With HSE06 hybrid DFT, we obtain for MgZr2N2Se2 (space group R-3m) a calculated least direct gap of 2.91 eV.

With HSE06 hybrid DFT, we obtain for YAuO2(SeO4) (space group C2/m) a calculated least direct gap of 3.49 eV.

Calculations on K2TlH3S3 (space group R3) with HSE06 hybrid DFT yield a calculated least direct gap of 3.70 eV.

With r2SCAN+U, we obtain for In2MnCoO6 (space group #146) a calculated least direct gap of 1.86 eV.

With HSE06 hybrid DFT, we obtain for InTeI (space group #14) a calculated least direct gap of 2.41 eV.

Calculations on Tl2(OH)Cl (space group P21/m) with HSE06 hybrid DFT yield a calculated least direct gap of 2.94 eV.

With HSE06 hybrid DFT, we obtain for PdNa2P2 (space group #14) a calculated least direct gap of 1.19 eV.

Calculations on CdRaSiTe4 (space group #3) with HSE06+D3 yield a calculated least direct gap of 1.76 eV, a density of 5.78 g/cm³ and an energy above competing phases of 97 meV/atom.